According to r²SCAN+rVV10, Cs3NdCl6 in Pbcm has an average Bader volume of Cs of 38.4 Å³, an average Bader volume of Nd of 18.4 Å³ and an average Bader volume of Cl of 35.7 Å³.
According to r²SCAN, In4MgPd2Y in Amm2, orthorhombic has an average Bader volume of Y of 16.9 Å³, an average Bader volume of Mg of 8.0 Å³, an average Bader volume of Pd of 24.7 Å³ and an average Bader volume of In of 24.4 Å³.
At the r²SCAN level, Cu4PtSc in F-43m, cubic shows an average Bader volume of Sc of 10.1 Å³, an average Bader volume of Pt of 21.3 Å³ and an average Bader volume of Cu of 12.1 Å³.
According to r²SCAN, Sc2CoAgGa4 in Amm2 has an average Bader volume of Sc of 11.7 Å³, an average Bader volume of Co of 16.3 Å³, an average Bader volume of Ag of 20.6 Å³ and an average Bader volume of Ga of 17.8 Å³.
At the r²SCAN+U level, SrBiMn2O6 in I4mm shows an average Bader volume of Sr of 15.3 Å³, an average Bader volume of Bi of 17.5 Å³, an average Bader volume of Mn of 7.0 Å³ and an average Bader volume of O of 11.7 Å³.
At the r²SCAN+rVV10 level, AlInS4Sr in Cmcm, orthorhombic shows an average Bader volume of Sr of 18.7 Å³, an average Bader volume of In of 19.3 Å³, an average Bader volume of Al of 5.3 Å³ and an average Bader volume of S of 34.3 Å³.
At the r²SCAN level, Sr3Al3Ge2 in Cmcm shows an average Bader volume of Sr of 21.4 Å³, an average Bader volume of Al of 23.7 Å³ and an average Bader volume of Ge of 39.3 Å³.
At the r²SCAN level, Ba2Pd4Sn3Sb in P-4m2 shows an average Bader volume of Ba of 26.2 Å³, an average Bader volume of Pd of 23.6 Å³, an average Bader volume of Sn of 24.3 Å³ and an average Bader volume of Sb of 26.6 Å³.